DFT results

## potassium niobate/potassium tantalate interface, pseudomorphic on KNbO3(001)
a dielectric-dependent hybrid+SOC results
hole barrier from the first layer into the second: 0.205 eV
computed first layer's gap: 2.89 eV
computed second layer's gap: 3.76 eV